First-principles data

When Zr-doped TeO₂ glass (10 cation % Zr) is calculated with r2SCAN with HSE06's shift (remark: a learned potential made the glass), the calculated Tauc band gap is 3.64 eV and the RI at 633 nm is 2.189. When SiAlON glass (23.4 at.% Si, 17.7 at.% Al, 30 at.% O and 28.9 at.% N) is calculated with r2SCAN with HSE06's shift (remark: a learned potential made the glass), the calculated Tauc band gap is 4.84 eV and the RI at 633 nm is 1.829. We ran r2SCAN with HSE06's shift on Zr-Si-O glass (cation ratio Zr:Si = 51:49) (remark: a learned potential made the glass) and found that its calculated Tauc band gap is 5.41 eV and its RI at 633 nm is 1.842. We ran r2SCAN with HSE06's shift on SiAlON glass (25.3 at.% Si, 14.9 at.% Al, 33.5 at.% O and 26.3 at.% N) (remark: a learned potential made the glass) and found that its calculated Tauc band gap is 5.16 eV and its RI at 633 nm is 1.785. When Se-As-Te glass (40 at.% As and 17 at.% Te, balance Se) is calculated with r2SCAN with HSE06's shift (remark: a learned potential made the glass; this method failed a lab check: Tauc gap, between like materials), the calculated Tauc band gap is 1.21 eV. We ran r2SCAN with HSE06's shift on amorphous Ge20Sn6Se39Te35 (remark: a learned potential made the glass; this method failed a lab check: Tauc gap, between like materials) and found that its calculated Tauc band gap is 0.907 eV. When HZO glass (Hf:Zr = 84:16) is calculated with r2SCAN with HSE06's shift (remark: a learned potential made the glass), the calculated Tauc band gap is 5.30 eV and the RI at 633 nm is 2.110. When amorphous Sb36Ge28Se36 is calculated with r2SCAN with HSE06's shift (remark: a learned potential made the glass; this method failed a lab check: Tauc gap, between like materials), the calculated Tauc band gap is 0.512 eV. We ran r2SCAN with HSE06's shift on tantalum aluminum titanium oxide glass (Ta₀.₅₃Al₀.₃₈Ti₀.₀₉O₂.₀₇₅) (remark: a learned potential made the glass) and found that its calculated Tauc band gap is 4.57 eV and its RI at 633 nm is 1.998. We ran r2SCAN with HSE06's shift on tantalum yttrium aluminum oxide glass (Ta₀.₄₅Y₀.₄₅Al₀.₁O₁.₉₅) (remark: a learned potential made the glass) and found that its calculated Tauc band gap is 4.92 eV and its RI at 633 nm is 2.033. When niobium tellurium oxide glass (Nb₀.₃₈Te₀.₆₂O₂.₁₉) is calculated with r2SCAN with HSE06's shift (remark: a learned potential made the glass), the calculated Tauc band gap is 3.59 eV and the RI at 633 nm is 2.156. When amorphous Ta50Ti37Nb13 oxide is calculated with r2SCAN with HSE06's shift (remark: a learned potential made the glass), the calculated Tauc band gap is 4.21 eV and the RI at 633 nm is 2.228. When amorphous Hf66La28Al6 oxynitride with 41% N is calculated with r2SCAN with HSE06's shift (remark: a learned potential made the glass), the calculated Tauc band gap is 3.31 eV and the RI at 633 nm is 2.350. We ran r2SCAN with HSE06's shift on Si-Y-O glass (cation ratio Si:Y = 83:17) (remark: a learned potential made the glass) and found that its calculated Tauc band gap is 6.70 eV and its RI at 633 nm is 1.568. We ran r2SCAN with HSE06's shift on amorphous As26In17Se57 (remark: a learned potential made the glass; this method failed a lab check: Tauc gap, between like materials) and found that its calculated Tauc band gap is 1.44 eV. When Sb-S-Ge glass (36 at.% S and 26 at.% Ge, balance Sb) is calculated with r2SCAN with HSE06's shift (remark: a learned potential made the glass; this method failed a lab check: Tauc gap, between like materials), the calculated Tauc band gap is 0.425 eV.